According to RPBE//r2SCAN+rVV10, the reaction Ru(EtCp)2 → C14H17Ru* + H* (by C-H scission, with the H going to the surface's O; Ru(EtCp)2 = bis(ethylcyclopentadienyl)ruthenium) on 0.50 ML O/W(110) in the (2×1) phase (3-fold hollow sites) (lateral cell area: 1.13 nm²) (remark: not checked against measurements) has an E(adsorbed products) − E(separated reactants) of 1.31 eV.

At the optB88-vdW//r2SCAN+rVV10 level, the reaction [C6H5N]H* + ZnEt2 → [C6H5N]ZnEt* + C2H6 (ZnEt2 = diethylzinc) at a full inhibitor layer of aniline (bound by aniline + OH* → C6H6N* + H2O; 4.5 per nm²), less one molecule per cell, on amorphous Al2O3 surface with an OH density of 7.2 nm⁻² (lateral cell area: 1.11 nm²) (remark: not checked against measurements; one patch of a glass that a learned potential made; the slab has a lower form) shows an E(adsorbed products) − E(separated reactants) of -1.01 eV.

According to RPBE//r2SCAN+rVV10, the reaction O-H* + Ta(NMe2)5 → O-Ta(NMe2)4* + HNMe2 (Ta(NMe2)5 = pentakis(dimethylamido)tantalum) on disordered RuO2 layer on Ru(0001), with 3.8 OH per nm² (a model of ruthenium's native oxide) (1.57 nm² cell) (remark: not checked against measurements; its electronic state is in doubt; one patch of a glass that a learned potential made) has an E(adsorbed products) − E(separated reactants) of 0.15 eV, a reaction energy between isolated reactants and isolated products of -0.20 eV, a ΔE_rxn (separated reactants → separated products, surface annealed) of -0.09 eV and a by-product desorption energy of -0.35 eV.

At the HSE06-D3(BJ)//r2SCAN+rVV10 level, the reaction Ge-H* + MoO2Cl2 → Ge-MoO2Cl* + HCl on Si0.5Ge0.5(100), with OH on each dimer's Si and H on its Ge, on alternate sides of the row (1.22 nm² cell) (remark: not checked against measurements; one random arrangement of the alloy; other bonds change too) shows an E(adsorbed products) − E(separated reactants) of -0.49 eV, a reaction energy between isolated reactants and isolated products of 0.07 eV and a by-product desorption energy of 0.56 eV.

According to RPBE//r2SCAN+rVV10, the reaction C4H9S* → C4H9* + S* at a full inhibitor layer of butanethiol (bound by BuSH → C4H9S* + H*; 5.1 per nm²) on clean (001) surface of C54-type TiSi2 (lateral cell area: 1.57 nm²) (remark: r2SCAN+rVV10 missed its lab check on layers' densities and losses; the products may lie far above their lowest places; the slab has a lower form) has a ΔE_rxn to the adsorbed products of 0.52 eV.

At the r2SCAN+rVV10 level, the reaction [C6H6N]* + MoO2Cl2 → Cl* + [C6H6N]MoO2Cl* at a full inhibitor layer of aniline (bound by aniline → C6H6N* + ½ H2; 4.0 per nm²) on O-precovered Ru(0001) (θ = 0.25 ML, hcp hollows, 2×2 structure) (lateral cell area: 1.76 nm²) (remark: not checked against measurements) shows an E(adsorbed products) − E(separated reactants) of 0.54 eV.

According to HSE06-D3(BJ)//r2SCAN+rVV10, the reaction HfCl4 → HfCl4* (between the inhibitors) at a full inhibitor layer of pinacolborane (bound by HBpin + H* → BC6H12O2* + H2; 3.3 per nm²), less one molecule per cell, on amorphous HfO2 surface with an OH density of 6.7 nm⁻² (lateral cell area: 1.19 nm²) (remark: not checked against measurements; one patch of a glass that a learned potential made) has an E(adsorbed products) − E(separated reactants) of -2.11 eV.

According to HSE06-D3(BJ)//r2SCAN+rVV10, the reaction N-H* + Ru(EtCp)2 → N-Ru(EtCp)* + EtCpH (Ru(EtCp)2 = bis(ethylcyclopentadienyl)ruthenium) on amorphous Si3N4 functionalized with fluorine at 4.3 atoms/nm² and NH at 4.3 groups/nm² (lateral cell area: 1.16 nm²) (remark: not checked against measurements; its edge-sharing tetrahedra may be unusually reactive; one patch of a glass that a learned potential made; the slab has a lower form) has an E(adsorbed products) − E(separated reactants) of 0.67 eV, a reaction energy between isolated reactants and isolated products of 2.35 eV and a by-product desorption energy of 1.68 eV.

According to optB88-vdW//r2SCAN+rVV10, the reaction Hf(MeCp)2Me(OMe) → C14H19HfO* + H* (by C-H scission; Hf(MeCp)2Me(OMe) = methoxo(methyl)bis(methylcyclopentadienyl)hafnium) on bare Pt(111) slab (lateral cell area: 1.07 nm²) (remark: not checked against measurements; its electronic state is in doubt) has an E(adsorbed products) − E(separated reactants) of -1.88 eV.

According to rev-vdW-DF2//r2SCAN+rVV10, the reaction O-[C3H9Si]* + Ni(dmap)2 → O-Ni(dmap)* + [C3H9Si]dmap (Ni(dmap)2 = bis(1-dimethylamino-2-propoxo)nickel) at a full inhibitor layer of (dimethylamino)trimethylsilane (bound by SiMe3(NMe2) + H* → SiC3H9* + C2H7N; 0.7 per nm²) on model SiOCH: methylated a-SiO2, 2.8 Si-CH3 nm⁻², 1.4 OH nm⁻² (lateral cell area: 1.45 nm²) (remark: not checked against measurements; one patch of a glass that a learned potential made; the slab may have a lower form) has an E(adsorbed products) − E(separated reactants) of 0.29 eV.

According to r2SCAN+rVV10, the reaction Ge-H* + B2H6 → Ge-B2H5* + H2 on 2×1-reconstructed Ge(100) with both atoms of each dimer terminated by one H apiece (lateral cell area: 1.28 nm²) (remark: not checked against measurements; other bonds change too) has an E(adsorbed products) − E(separated reactants) of -0.11 eV, a reaction energy between isolated reactants and isolated products of -0.06 eV and a by-product desorption energy of 0.04 eV.

According to optB88-vdW//r2SCAN+rVV10, the reaction Ru(PhEt)(Et-chd) → C16H21Ru* + H* (by C-H scission; Ru(PhEt)(Et-chd) = (1-ethyl-1,4-cyclohexadiene)(ethylbenzene)ruthenium) on amorphous MoO3 with 4.1 OH per nm² (a model of molybdenum's native oxide) (1.46 nm² cell) (remark: not checked against measurements; one patch of a glass that a learned potential made) has an E(adsorbed products) − E(separated reactants) of -1.69 eV.

At the optB88-vdW//r2SCAN+rVV10 level, the reaction MoO2Cl2 → MoOCl2* + O* at a full inhibitor layer of butylphosphonic acid (bound by BuPO3H2 → PC4H10O3* + ½ H2; 5.4 per nm²) on bare Co(0001) slab (lateral cell area: 1.47 nm²) (remark: not checked against measurements; the inhibitors move aside, over an unknown barrier) shows an E(adsorbed products) − E(separated reactants) of 1.72 eV.

According to rev-vdW-DF2//r2SCAN+rVV10, the reaction Mo(CO)6 → Mo(CO)5* + CO* at a full inhibitor layer of trimethoxy(propyl)silane (bound by Si(nPr)(OMe)3 → SiC5H13O2* + CH3O*; 1.7 per nm²) on bare TiN(100) surface (lateral cell area: 1.78 nm²) (remark: not checked against measurements) has an E(adsorbed products) − E(separated reactants) of -0.18 eV.

According to optB88-vdW//r2SCAN+rVV10, the reaction MoO2Cl2 → MoO2Cl* + Cl* at a full inhibitor layer of benzoic acid (bound by PhCOOH → C7H5O2* + ½ H2; 2.0 per nm²), less one molecule per cell, on bare Mo(110) slab (lateral cell area: 1.54 nm²) (remark: not checked against measurements) has an E(adsorbed products) − E(separated reactants) of -5.09 eV.

According to r2SCAN+rVV10, the reaction C5H14NSi* → CH2* + C4H12NSi* at a full inhibitor layer of (dimethylamino)trimethylsilane (bound by SiMe3(NMe2) → SiC5H14N* + ½ H2; 2.0 per nm²) on bare Cu(100) slab (lateral cell area: 1.01 nm²) (remark: this method missed its lab check on layers' densities and losses; the products may lie far above their lowest places) has a ΔE_rxn to the adsorbed products of 0.93 eV.